First-principles data

DFT-r2SCAN run on LaMg5 (Cmmm, #65) finished: nearest neighbours (Mg–Mg) = 3.05 Å, nearest neighbours (La–Mg) = 3.31 Å